Simulation summary

compound, space group, method, remark, result
cubic MoPt₃, "Pm3̄m, no. 221", MACE-MPA-0 (machine-learned potential), -, bulk modulus 273 GPa
tetragonal K₂BaPtO₄, "I4̄m2, no. 119", SevenNet-0 (machine-learned potential), without LO-TO splitting, highest zone-center phonon 616 cm-1